{"compound": "tetragonal (P42/nmc) ZrO2 with Mg on 3.12% of the cation sites and compensating vacancies on 1.56% of the O sites", "system": "clamped to the polar phase's (001) plane at -2% biaxial strain, in its own lowest orientation, one quasi-random Zr31MgO63 cell", "method": "r2SCAN", "remark": "the same calculation in r2SCAN+rVV10 missed its lab check", "ΔE vs. polar Pca21 film [meV per formula unit]": 13.1}
{"compound": "Sc:ZrO2 in the antipolar Pbca phase, 6.25 cation% Sc, with compensating V_O on 1.56% of O sites", "system": "epitaxially strained to the (001) plane of the polar phase at +1% biaxial strain, in its own lowest-energy orientation, single Zr30Sc2O63 SQS", "method": "PBEsol", "remark": "not checked against measurements", "ΔE vs. polar Pca21 film [meV per formula unit]": -11.6}
{"compound": "Sr:ZrO2 in the antipolar Pbca phase, 3.12 cation% Sr, with compensating V_O on 1.56% of O sites", "system": "epitaxially strained to the (001) plane of the polar phase at 0% biaxial strain, in its own lowest-energy orientation, single Zr31SrO63 SQS", "method": "LDA", "remark": "not checked against measurements", "ΔE vs. polar Pca21 film [meV per formula unit]": -11.1}
{"compound": "polar Pca2₁ phase of HfO2 with 3.12 cat.% Sr and compensating vacancies on 1.56% of O sites", "system": "epitaxially strained to the (111) plane of the polar phase at 0% biaxial strain, in its own lowest-energy orientation, single Hf31SrO63 SQS", "method": "r2SCAN+rVV10", "remark": "not checked against measurements", "ΔE vs. polar Pca21 film [meV per formula unit]": 0.0}
{"compound": "antipolar orthorhombic (Pbca) ZrO2 with Al on 6.25% of the cation sites and compensating vacancies on 1.56% of the O sites", "system": "clamped to the polar phase's (001) plane at -3% biaxial strain, in its own lowest orientation, one quasi-random Zr30Al2O63 cell", "method": "r2SCAN+rVV10", "remark": "not checked against measurements", "ΔE vs. polar Pca21 film [meV per formula unit]": -57.1}
{"compound": "polar Pca2₁ phase of HfO2 with 3.12 cat.% Ba and compensating vacancies on 1.56% of O sites", "system": "epitaxially strained to the (111) plane of the polar phase at -2% biaxial strain, in its own lowest-energy orientation, single Hf31BaO63 SQS", "method": "r2SCAN+rVV10", "remark": "not checked against measurements", "ΔE vs. polar Pca21 film [meV per formula unit]": 0.0}
{"compound": "non-polar orthorhombic (Pbcn) HfO2 with Ti on 6.25% of the cation sites", "system": "clamped to the polar phase's (111) plane at +1% biaxial strain, in its own lowest orientation, one quasi-random Hf30Ti2O64 cell", "method": "r2SCAN+rVV10", "remark": "not checked against measurements", "ΔE vs. polar Pca21 film [meV per formula unit]": 52.9}
{"compound": "antipolar orthorhombic (Pbca) Hf0.5Zr0.5O2 with Ti on 6.25% of the cation sites", "system": "clamped to the polar phase's (111) plane at -2% biaxial strain, in its own lowest orientation, one quasi-random Hf15Zr15Ti2O64 cell", "method": "HSE06 on r2SCAN+rVV10 geometries", "remark": "not checked against measurements", "ΔE vs. polar Pca21 film [meV per formula unit]": -17.9}
{"compound": "polar Pca2₁ phase of Hf0.5Zr0.5O2 with 6.25 cat.% Sc and compensating vacancies on 1.56% of O sites", "system": "epitaxially strained to the (111) plane of the polar phase at -3% biaxial strain, in its own lowest-energy orientation, single Hf15Zr15Sc2O63 SQS", "method": "HSE06 on r2SCAN+rVV10 geometries", "remark": "not checked against measurements", "ΔE vs. polar Pca21 film [meV per formula unit]": -1.6}
{"compound": "tetragonal (P42/nmc) Hf0.5Zr0.5O2 with Y on 6.25% of the cation sites and compensating vacancies on 1.56% of the O sites", "system": "clamped to the polar phase's (111) plane at +2% biaxial strain, in its own lowest orientation, one quasi-random Hf15Zr15Y2O63 cell", "method": "r2SCAN", "remark": "the same calculation in r2SCAN+rVV10 missed its lab check; the tetragonal cell is distorted, and is tetragonal only on average", "ΔE vs. polar Pca21 film [meV per formula unit]": 7.8}
{"compound": "P42/nmc tetragonal Hf0.5Zr0.5O2 containing 6.25% germanium on the metal sites", "system": "epitaxially strained to the (111) plane of the polar phase at -2% biaxial strain, in its own lowest-energy orientation, single Hf15Zr15Ge2O64 SQS", "method": "LDA", "remark": "the same calculation in r2SCAN+rVV10 missed its lab check; the tetragonal cell is distorted, and is tetragonal only on average", "ΔE vs. polar Pca21 film [meV per formula unit]": -32.6}
{"compound": "polar Pca2₁ phase of Hf0.5Zr0.5O2 with 6.25 cat.% Ce", "system": "epitaxially strained to the (111) plane of the polar phase at +2% biaxial strain, in its own lowest-energy orientation, single Hf15Zr15Ce2O64 SQS", "method": "r2SCAN+rVV10", "remark": "not checked against measurements", "ΔE vs. polar Pca21 film [meV per formula unit]": 0.0}
{"compound": "ZrO2 with the monoclinic P21/c crystal structure", "system": "epitaxially strained to the (111) plane of the polar phase at -1% biaxial strain, in its own lowest-energy orientation", "method": "LDA", "remark": "not checked against measurements; the monoclinic phase is strongly distorted", "ΔE vs. polar Pca21 film [meV per formula unit]": 39.5}
{"compound": "monoclinic (P21/c) ZrO2 with Ba on 3.12% of the cation sites and compensating vacancies on 1.56% of the O sites", "system": "clamped to the polar phase's (001) plane at -3% biaxial strain, in its own lowest orientation, one quasi-random Zr31BaO63 cell", "method": "HSE06 on r2SCAN+rVV10 geometries", "remark": "not checked against measurements", "ΔE vs. polar Pca21 film [meV per formula unit]": -33.6}
{"compound": "polar Pca2₁ phase of ZrO2 with 6.25 cat.% Y and compensating vacancies on 1.56% of O sites", "system": "epitaxially strained to the (001) plane of the polar phase at -1% biaxial strain, in its own lowest-energy orientation, single Zr30Y2O63 SQS", "method": "HSE06 on r2SCAN+rVV10 geometries", "remark": "not checked against measurements", "ΔE vs. polar Pca21 film [meV per formula unit]": 0.0}
{"compound": "Y-Ta co-doped m-ZrO2 (P21/c), 6.25 cat% Y and 6.25 cat% Ta", "system": "epitaxially strained to the (001) plane of the polar phase at -2% biaxial strain, in its own lowest-energy orientation, single Zr28Y2Ta2O64 SQS", "method": "LDA", "remark": "not checked against measurements", "ΔE vs. polar Pca21 film [meV per formula unit]": -22.3}
{"compound": "P42/nmc tetragonal HfO2 containing 6.25% silicon on the metal sites", "system": "epitaxially strained to the (001) plane of the polar phase at 0% biaxial strain, in its own lowest-energy orientation, single Hf30Si2O64 SQS", "method": "LDA", "remark": "the same calculation in r2SCAN+rVV10 missed its lab check; the tetragonal cell is distorted, and is tetragonal only on average", "ΔE vs. polar Pca21 film [meV per formula unit]": -9.6}
{"compound": "calcium-doped HfO2, monoclinic P21/c polymorph, 3.12% cation-site substitution, 1.56% of O sites vacant as compensation", "system": "epitaxially strained to the (001) plane of the polar phase at 0% biaxial strain, in its own lowest-energy orientation, single Hf31CaO63 SQS", "method": "PBEsol", "remark": "not checked against measurements", "ΔE vs. polar Pca21 film [meV per formula unit]": -47.4}
{"compound": "antipolar orthorhombic (Pbca) ZrO2 with Ca on 3.12% of the cation sites and compensating vacancies on 1.56% of the O sites", "system": "clamped to the polar phase's (001) plane at -2% biaxial strain, in its own lowest orientation, one quasi-random Zr31CaO63 cell", "method": "r2SCAN+rVV10", "remark": "not checked against measurements", "ΔE vs. polar Pca21 film [meV per formula unit]": -42.8}
{"compound": "polar Pca2₁ phase of HfO2 with 6.25 cat.% Al and compensating vacancies on 1.56% of O sites", "system": "epitaxially strained to the (111) plane of the polar phase at -1% biaxial strain, in its own lowest-energy orientation, single Hf30Al2O63 SQS", "method": "LDA", "remark": "not checked against measurements", "ΔE vs. polar Pca21 film [meV per formula unit]": 0.0}
{"compound": "Hf0.5Zr0.5O2 in the tetragonal P42/nmc structure with Al replacing 6.25% of the cations, charge-balanced by vacancies on 1.56% of the O sites", "system": "epitaxially strained to the (001) plane of the polar phase at -3% biaxial strain, in its own lowest-energy orientation, single Hf15Zr15Al2O63 SQS", "method": "r2SCAN+rVV10", "remark": "this method missed its lab check; the tetragonal cell is distorted, and is tetragonal only on average", "ΔE vs. polar Pca21 film [meV per formula unit]": -22.0}
{"compound": "baddeleyite-type (P21/c) HfO2 with 1.56% of O sites left empty and no charge compensation of the vacancies", "system": "epitaxially constrained to the polar phase's -2% biaxially strained (001) plane, in its own most stable orientation, Hf32O63 cell", "method": "LDA", "remark": "not checked against measurements", "ΔE vs. polar Pca21 film [meV per formula unit]": -34.8}
{"compound": "polar Pca2₁ phase of ZrO2 with 6.25 cat.% Si", "system": "epitaxially strained to the (001) plane of the polar phase at -3% biaxial strain, in its own lowest-energy orientation, single Zr30Si2O64 SQS", "method": "LDA", "remark": "not checked against measurements", "ΔE vs. polar Pca21 film [meV per formula unit]": -34.6}
{"compound": "Mg:HfO2 in the antipolar Pbca phase, 3.12 cation% Mg, with compensating V_O on 1.56% of O sites", "system": "epitaxially strained to the (111) plane of the polar phase at +3% biaxial strain, in its own lowest-energy orientation, single Hf31MgO63 SQS", "method": "PBEsol", "remark": "not checked against measurements", "ΔE vs. polar Pca21 film [meV per formula unit]": 4.4}